| formula | symmetry | case | method | remark | result |
|---|---|---|---|---|---|
| 3C-silicon carbide | - | complex formed by Al substituting for Si and B substituting for Si, 3C polytype, charge -1, spin 1/2, about Cs symmetry, nucleus: C with 1 B at 1.86 Å and 3 Si at 1.88 to 1.89 Å, 2.74 Å from the atom with the most spin | PBEsol on HSE06 geometries | - | ¹³C Fermi contact term a 41.7 MHz; axial component b of the carbon-13 hyperfine tensor (A∥ = a + 2b) 12.9 MHz; site spin magnetisation (Voronoi-cell integration) 0.130 electrons |
| C | Fd-3m | Ag on C's site, charge 0, spin 3/2, about Td symmetry, nucleus: C with 4 C at 1.49 to 1.56 Å, 2.58 Å from the atom with the most spin, mean of 12 alike | HSE06 hybrid DFT | - | ¹³C Fermi contact term a -5.36 MHz; axial component b of the carbon-13 hyperfine tensor (A∥ = a + 2b) 0.55 MHz; site spin magnetisation (Voronoi-cell integration) 0.005 electrons; site-projected net spin of s character (PAW sphere) -0.002 electrons; atomic p spin population ρp (PAW sphere) -0.008 electrons |
| monoclinic zirconia | - | complex formed by C substituting for O and Sc substituting for Zr, charge +1, spin 1, on the O site with 3 Zr at a mean 2.09 Å, about C1 symmetry, nucleus: C with 1 O at 1.31 Å, 1 Sc at 2.37 Å and 3 Zr at 2.37 to 2.83 Å, part of the defect and with the most spin | r²SCAN on HSE06 geometries | in a test radical the isotropic part was over 25% off the all-electron value | ¹³C Fermi contact term a 105 MHz; axial component b of the carbon-13 hyperfine tensor (A∥ = a + 2b) -31.7 MHz |
| alpha-alumina | - | complex formed by C substituting for Al and Mg substituting for Al, charge +1, spin 1/2, about C1 symmetry, nucleus: C with 3 O at 1.29 to 1.30 Å, part of the defect, 2.85 Å from the atom with the most spin | PBEsol on HSE06 geometries | - | ¹³C Fermi contact term a -0.22 MHz; axial component b of the carbon-13 hyperfine tensor (A∥ = a + 2b) 0.63 MHz; site spin magnetisation (Voronoi-cell integration) 0.000 electrons |
| ordered Hf0.5Zr0.5O2 | Pc | complex formed by C substituting for O and Sc substituting for Hf, polar orthorhombic phase, Hf and Zr in alternate (001) planes, charge +2, spin 1/2, on the O site with 1 Hf and 2 Zr at a mean 2.11 Å, about C1 symmetry, nucleus: C with 2 O at 1.36 to 1.41 Å, 1 Zr at 2.22 Å, 1 Sc at 2.26 Å and 1 Hf at 2.66 Å, part of the defect and with the most spin | DD-PBE0 on HSE06 geometries | - | ¹³C Fermi contact term a 62.1 MHz; axial component b of the carbon-13 hyperfine tensor (A∥ = a + 2b) 59.8 MHz; site spin magnetisation (Voronoi-cell integration) 0.530 electrons |